Simulation summary

[DFT-r2SCAN] AgCuPS4 (I-4): u_rms of S along c at 298 K = 0.148 Å, rms displacement of S perpendicular to c at 298 K = 0.124 Å
[DFT-r2SCAN] CrO(SeO4) (P-1): root mean square displacement (RMSD) of O along the crystallographic a axis at 298 K = 0.099 Å, O rms displacement from equilibrium along b, ⟨u_b²⟩^(1/2), at 298 K = 0.099 Å, u_rms of O along c at 298 K = 0.099 Å
[r2SCAN+rVV10] Zn2Sn2SbAs3 (C2): root mean square displacement (RMSD) of Sb along the crystallographic a axis at 298 K = 0.100 Å, Sb rms displacement from equilibrium along b, ⟨u_b²⟩^(1/2), at 298 K = 0.099 Å, u_rms of Sb along c at 298 K = 0.100 Å, root mean square displacement (RMSD) of As along the crystallographic a axis at 298 K = 0.098 Å, As rms displacement from equilibrium along b, ⟨u_b²⟩^(1/2), at 298 K = 0.098 Å, u_rms of As along c at 298 K = 0.098 Å
[DFT-r2SCAN] MgInAlF6 (P312): u_rms of F along c at 298 K = 0.143 Å, rms displacement of F perpendicular to c at 298 K = 0.123 Å
[DFT-r2SCAN] Sr2ZnRhO6 (P21/c): root mean square displacement (RMSD) of Rh along the crystallographic a axis at 298 K = 0.060 Å, Rh rms displacement from equilibrium along b, ⟨u_b²⟩^(1/2), at 298 K = 0.061 Å, u_rms of Rh along c at 298 K = 0.060 Å, root mean square displacement (RMSD) of O along the crystallographic a axis at 298 K = 0.094 Å, O rms displacement from equilibrium along b, ⟨u_b²⟩^(1/2), at 298 K = 0.100 Å, u_rms of O along c at 298 K = 0.095 Å
[DFT-r2SCAN] NaP (P212121): root mean square displacement (RMSD) of Na along the crystallographic a axis at 298 K = 0.146 Å, Na rms displacement from equilibrium along b, ⟨u_b²⟩^(1/2), at 298 K = 0.195 Å, u_rms of Na along c at 298 K = 0.157 Å, root mean square displacement (RMSD) of P along the crystallographic a axis at 298 K = 0.117 Å, P rms displacement from equilibrium along b, ⟨u_b²⟩^(1/2), at 298 K = 0.132 Å, u_rms of P along c at 298 K = 0.117 Å
[r2SCAN+rVV10] BaAgAuGeS4 (C2): root mean square displacement (RMSD) of S along the crystallographic a axis at 298 K = 0.111 Å, S rms displacement from equilibrium along b, ⟨u_b²⟩^(1/2), at 298 K = 0.127 Å, u_rms of S along c at 298 K = 0.113 Å
[r2SCAN+rVV10] ordered CdTe0.5Se0.5 (P3m1): u_rms of Cd along c at 298 K = 0.162 Å, rms displacement of Cd perpendicular to c at 298 K = 0.158 Å, u_rms of Te along c at 298 K = 0.138 Å, rms displacement of Te perpendicular to c at 298 K = 0.149 Å, u_rms of Se along c at 298 K = 0.142 Å, rms displacement of Se perpendicular to c at 298 K = 0.130 Å
[r2SCAN+rVV10] BiSnBS4 (P21): root mean square displacement (RMSD) of B along the crystallographic a axis at 298 K = 0.120 Å, B rms displacement from equilibrium along b, ⟨u_b²⟩^(1/2), at 298 K = 0.108 Å, u_rms of B along c at 298 K = 0.123 Å, root mean square displacement (RMSD) of S along the crystallographic a axis at 298 K = 0.121 Å, S rms displacement from equilibrium along b, ⟨u_b²⟩^(1/2), at 298 K = 0.127 Å, u_rms of S along c at 298 K = 0.141 Å
[DFT-r2SCAN] Tl3PO4 (P63): u_rms of Tl along c at 298 K = 0.158 Å, rms displacement of Tl perpendicular to c at 298 K = 0.150 Å, u_rms of P along c at 298 K = 0.110 Å, rms displacement of P perpendicular to c at 298 K = 0.125 Å, u_rms of O along c at 298 K = 0.149 Å, rms displacement of O perpendicular to c at 298 K = 0.161 Å
[DFT-r2SCAN] Na3Eu(CO3)3 (Ama2): root mean square displacement (RMSD) of Na along the crystallographic a axis at 298 K = 0.136 Å, Na rms displacement from equilibrium along b, ⟨u_b²⟩^(1/2), at 298 K = 0.104 Å, u_rms of Na along c at 298 K = 0.132 Å, root mean square displacement (RMSD) of Eu along the crystallographic a axis at 298 K = 0.079 Å, Eu rms displacement from equilibrium along b, ⟨u_b²⟩^(1/2), at 298 K = 0.073 Å, u_rms of Eu along c at 298 K = 0.080 Å
[DFT-r2SCAN] Cu2ZnGeTeS3 (Cm): root mean square displacement (RMSD) of S along the crystallographic a axis at 298 K = 0.093 Å, S rms displacement from equilibrium along b, ⟨u_b²⟩^(1/2), at 298 K = 0.094 Å, u_rms of S along c at 298 K = 0.092 Å
[r2SCAN+rVV10] BaAg2GeSeS3 (P1): root mean square displacement (RMSD) of Ge along the crystallographic a axis at 298 K = 0.099 Å, Ge rms displacement from equilibrium along b, ⟨u_b²⟩^(1/2), at 298 K = 0.099 Å, u_rms of Ge along c at 298 K = 0.099 Å, root mean square displacement (RMSD) of Se along the crystallographic a axis at 298 K = 0.125 Å, Se rms displacement from equilibrium along b, ⟨u_b²⟩^(1/2), at 298 K = 0.113 Å, u_rms of Se along c at 298 K = 0.111 Å
[r2SCAN+rVV10] BaAg2SiTe2Se2 (C2): root mean square displacement (RMSD) of Si along the crystallographic a axis at 298 K = 0.113 Å, Si rms displacement from equilibrium along b, ⟨u_b²⟩^(1/2), at 298 K = 0.103 Å, u_rms of Si along c at 298 K = 0.111 Å, root mean square displacement (RMSD) of Te along the crystallographic a axis at 298 K = 0.134 Å, Te rms displacement from equilibrium along b, ⟨u_b²⟩^(1/2), at 298 K = 0.120 Å, u_rms of Te along c at 298 K = 0.125 Å
[r2SCAN+U] NiP2O7 (P21): root mean square displacement (RMSD) of O along the crystallographic a axis at 298 K = 0.089 Å, O rms displacement from equilibrium along b, ⟨u_b²⟩^(1/2), at 298 K = 0.083 Å, u_rms of O along c at 298 K = 0.094 Å
[r2SCAN+rVV10] AgAlTeSe (I212121): root mean square displacement (RMSD) of Te along the crystallographic a axis at 298 K = 0.119 Å, Te rms displacement from equilibrium along b, ⟨u_b²⟩^(1/2), at 298 K = 0.127 Å, u_rms of Te along c at 298 K = 0.132 Å, root mean square displacement (RMSD) of Se along the crystallographic a axis at 298 K = 0.125 Å, Se rms displacement from equilibrium along b, ⟨u_b²⟩^(1/2), at 298 K = 0.121 Å, u_rms of Se along c at 298 K = 0.137 Å
[r2SCAN+rVV10] ZnGaAlTeSe3 (P1): root mean square displacement (RMSD) of Al along the crystallographic a axis at 298 K = 0.099 Å, Al rms displacement from equilibrium along b, ⟨u_b²⟩^(1/2), at 298 K = 0.101 Å, u_rms of Al along c at 298 K = 0.099 Å, root mean square displacement (RMSD) of Te along the crystallographic a axis at 298 K = 0.099 Å, Te rms displacement from equilibrium along b, ⟨u_b²⟩^(1/2), at 298 K = 0.100 Å, u_rms of Te along c at 298 K = 0.105 Å
[r2SCAN+rVV10] Ga3AsTeSe2 (Cm): root mean square displacement (RMSD) of Ga along the crystallographic a axis at 298 K = 0.104 Å, Ga rms displacement from equilibrium along b, ⟨u_b²⟩^(1/2), at 298 K = 0.106 Å, u_rms of Ga along c at 298 K = 0.104 Å, root mean square displacement (RMSD) of As along the crystallographic a axis at 298 K = 0.093 Å, As rms displacement from equilibrium along b, ⟨u_b²⟩^(1/2), at 298 K = 0.096 Å, u_rms of As along c at 298 K = 0.093 Å
[DFT-r2SCAN] CuPtF6 (Cc): root mean square displacement (RMSD) of F along the crystallographic a axis at 298 K = 0.115 Å, F rms displacement from equilibrium along b, ⟨u_b²⟩^(1/2), at 298 K = 0.111 Å, u_rms of F along c at 298 K = 0.116 Å
[DFT-r2SCAN] Cu2InAlSe2S2 (P1): root mean square displacement (RMSD) of S along the crystallographic a axis at 298 K = 0.096 Å, S rms displacement from equilibrium along b, ⟨u_b²⟩^(1/2), at 298 K = 0.096 Å, u_rms of S along c at 298 K = 0.095 Å
[DFT-r2SCAN] MnAl2SeS3 (P1): root mean square displacement (RMSD) of Se along the crystallographic a axis at 298 K = 0.101 Å, Se rms displacement from equilibrium along b, ⟨u_b²⟩^(1/2), at 298 K = 0.104 Å, u_rms of Se along c at 298 K = 0.113 Å, root mean square displacement (RMSD) of S along the crystallographic a axis at 298 K = 0.104 Å, S rms displacement from equilibrium along b, ⟨u_b²⟩^(1/2), at 298 K = 0.103 Å, u_rms of S along c at 298 K = 0.099 Å
[r2SCAN+rVV10] MgGaAlTe2Se2 (C2): root mean square displacement (RMSD) of Mg along the crystallographic a axis at 298 K = 0.118 Å, Mg rms displacement from equilibrium along b, ⟨u_b²⟩^(1/2), at 298 K = 0.141 Å, u_rms of Mg along c at 298 K = 0.126 Å, root mean square displacement (RMSD) of Ga along the crystallographic a axis at 298 K = 0.110 Å, Ga rms displacement from equilibrium along b, ⟨u_b²⟩^(1/2), at 298 K = 0.112 Å, u_rms of Ga along c at 298 K = 0.109 Å
[r2SCAN+rVV10] Cd2Zn2Te3Se (C2): root mean square displacement (RMSD) of Te along the crystallographic a axis at 298 K = 0.119 Å, Te rms displacement from equilibrium along b, ⟨u_b²⟩^(1/2), at 298 K = 0.116 Å, u_rms of Te along c at 298 K = 0.116 Å, root mean square displacement (RMSD) of Se along the crystallographic a axis at 298 K = 0.110 Å, Se rms displacement from equilibrium along b, ⟨u_b²⟩^(1/2), at 298 K = 0.115 Å, u_rms of Se along c at 298 K = 0.115 Å
[r2SCAN+U] Bi2MnSnO6 (R3): u_rms of O along c at 298 K = 0.094 Å, rms displacement of O perpendicular to c at 298 K = 0.097 Å